DFT results

Ba2PdCu in P21/m was studied in r2SCAN meta-GGA, where its DOS at E_F equals 0.66 per eV per atom.
Within r2SCAN meta-GGA, CrSb2 in Pnnm is found to have a DOS at E_F of 0.24 per eV per atom.
Within r2SCAN meta-GGA, Sc₁₃Al₂ in P1̄, no. 2 is found to have a DOS at E_F of 0.98 per eV per atom.
La2Ru3Ga5 in Ibam was studied in r2SCAN meta-GGA, where its DOS at E_F equals 0.57 per eV per atom.
YbRhIn₂ in Cmcm, no. 63 was studied in r2SCAN meta-GGA, where its DOS at E_F equals 0.75 per eV per atom.
Within r2SCAN meta-GGA, ZrPt₂Al₄ in Pnma, no. 62 is found to have a DOS at E_F of 0.40 per eV per atom.
Within r2SCAN meta-GGA, BaCa₂Zn in I4/mmm, no. 139 is found to have a DOS at E_F of 0.85 per eV per atom.
YRu in P6₃/mmc, no. 194 was studied in r2SCAN meta-GGA, where its DOS at E_F equals 0.39 per eV per atom.
Within r2SCAN meta-GGA, RhPdB in C2/m is found to have a DOS at E_F of 0.45 per eV per atom.
Ti₃AuO in Cmcm, no. 63 was studied in r2SCAN meta-GGA, where its DOS at E_F equals 0.64 per eV per atom.
MgAgZn₃ in P2₁/m, no. 11 was studied in r2SCAN meta-GGA, where its DOS at E_F equals 0.29 per eV per atom.
CaAu₄Al in Cmcm, no. 63 was studied in r2SCAN meta-GGA, where its DOS at E_F equals 0.27 per eV per atom.